crystal, system, functional, remark, standard Gibbs energy change at 25 °C [kJ/mol]
"the aqueous conversion of [NbOCl2(OH)(H2O)2] (distorted octahedral, singlet) to [NbOCl2(OH)(H2O)] (square pyramidal, singlet)", balanced by liquid water, r2SCAN-D4/SMD//B3LYP-D4 with no outer waters, not checked against measurements, 19.8
"the aqueous conversion of [Cd(H2O2)(OH)2(H2O)2] (distorted square pyramidal, singlet, ligand bound by 1 OH, protonated at O and coordinated O) to [Cd(HO2)(OH)(H2O)3] (square pyramidal, singlet, ligand bound by 1 O, protonated at O)", "balanced by liquid water; ligand, in any protonation state: peroxide", r2SCAN-D4/SMD//B3LYP-D4 with no outer waters, not checked against measurements, -1.4
"aqueous conversion of [Cu(CN)2(H2O)2]⁻ (roughly seesaw, singlet, ligand bound by 2 C) to [Cu(CN)2]⁻ (linear, singlet, ligand bound by 2 C)", "balanced by liquid water; ligand, in any protonation state: cyanide", ωB97M-V/SMD//B3LYP-D4 with no outer waters, not checked against measurements, -18.2
"aqueous conversion of [Si(C2H4NO2)(OH)3] (trigonal bipyramidal, singlet, ligand bound by 1 O on N and 1 carbonyl O, protonated at amide N) to [Si(C2H4NO2)(OH)3] (tetrahedral, singlet, ligand bound by 1 O on N, protonated at amide N)", "ligand, in any protonation state: acetohydroxamate", ωB97M-V/SMD//B3LYP-D4 with no outer waters, not checked against measurements, 6.9